| Formula | Symmetry | System | Functional | Remark | Result |
|---|---|---|---|---|---|
| Σ3 (11-1)/(-1-15)[1-10] asymmetric tilt grain boundary in fcc Cu | - | pulled along its normal at 0 K with the lateral lattice held, 39-site bicrystal 2.5 Å across at its narrowest with boundaries 14 Å apart, 450 eV cutoff | DFT-PBEsol | not checked against measurements | last normal stress before it first gives way 14.9 GPa |
| non-crystalline In–Ga–Zn oxide with [In]:[Ga]:[Zn] = 3:2:1 | - | Zn atom (bonded to 4 O; 3.20 Å from the defect) at interstitial H (charge -1; as H on metal; nearest metals In at 1.8 Å, In at 1.9 Å, In at 2.7 Å, In at 3.0 Å and Zn at 3.2 Å) | DFT-r2SCAN | such values missed their lab check; a learned potential made the glass; usually not the lowest form at this charge; the sign means little, as η is near 1 | ⁶⁷Zn C_Q -12.9 MHz; asymmetry ηQ of the quadrupole coupling tensor 0.99 |
| protonolysis reaction ZrCl4(g) + CH3SH(g) → Zr(CH3S)Cl3(g) + HCl(g) | - | - | r²SCAN-D4//ωB97X-D3(BJ) | the same calculation in ωB97M-V missed its lab check on activation energies; the saddle lies below the separated products | H(TS) − H(separated reactants) at 298 K on the singlet (S = 0) surface 45.7 kJ mol⁻¹ |
| hafnium zirconate (HfZrO4) | Pc | complex of Sc incorporated on the Hf sublattice and N incorporated on the O sublattice, polar orthorhombic phase, Hf and Zr in alternate (001) planes, charge 0, on the O site with 2 Hf at 2.04 to 2.13 Å and 1 Zr at 2.17 Å | DFT-r2SCAN | - | O Bader charge (one atom, 1.4 Å from the defect center) -0.93 e; O Bader charge (one atom, 2.2 Å from the defect center) -1.35 e; O Bader charge (one atom, 2.4 Å from the defect center) -1.31 e; O Bader charge (one atom, 2.6 Å from the defect center) -1.33 e; Zr Bader charge (one atom, 2.7 Å from the defect center) 2.64 e; O Bader charge (one atom, 2.9 Å from the defect center) -1.34 e |
| reaction SiH3CH3* → CH3* + SiH3* on Si-terminated NiSi2(111) whose surface already holds 1.7 PF3 per nm² | - | 1.15 nm² cell | harmonic transition-state theory on rev-vdW-DF2 | this method missed its lab check on clean surfaces' barriers | decadic logarithm of the forward rate coefficient in s⁻¹ at 200 °C -5.2; decadic logarithm of the forward rate coefficient in s⁻¹ at 300 °C -2.3; decadic logarithm of the forward rate coefficient in s⁻¹ at 400 °C -0.3; log10 of the reactive sticking probability at 300 °C, assuming no blocking by the layer -14.3 |
| hafnium(III) nitride (HfN) | Fm-3m | free-standing 0.23 nm thick (100) film, 1 atomic layer | DFT-r2SCAN | magnetic here, unlike the bulk, perhaps spuriously; functionals differ widely on its moments; another spin state competes | maximum atomic magnetic moment 0.46 μ_B; minimum atomic magnetic moment m_min (negative when opposite to the largest moment) -0.03 μ_B; sum of local magnetic moments per 2-atom cell 0.43 μ_B |
| alpha-aluminum(III) oxide | R-3c | complex of Mg incorporated on the Al sublattice and C incorporated on the O sublattice, in its lowest form at each charge | DFT-HSE06 | the supercell may bias an open shell's anisotropy; a charge isn't stable at this strain; not checked against measurements | ΔE_form (-2% biaxial strain, (001) plane, q = 0) 569 meV |
| (110) surface of tungsten, initially bare, with 4.7 oxygen atoms added per square nanometer | - | recoil ejection of WO from the surface, kick along the outward normal to the group WO as a whole with ligands that it shared with its neighbours, which has 10 W-W, 1 W-O and 2 O-W bonds to the surface and whose W lies 1.15 Å below the highest atom, 0.85 nm² cell at 0 K, one trajectory after a recoil of 16.07 eV, the departing fragment being the kicked atoms with any ligands that hung on them, less any that have broken away | r²SCAN molecular dynamics | - | Δz_frag at t = 14.51 fs 0.56 Å; Δz_frag at t = 29.15 fs 1.06 Å; Δz_frag at t = 44.85 fs 1.56 Å; Δz_frag at t = 62.08 fs 2.05 Å; Δz_frag at t = 80.08 fs 2.50 Å; Δz_frag at t = 104.08 fs 3.02 Å |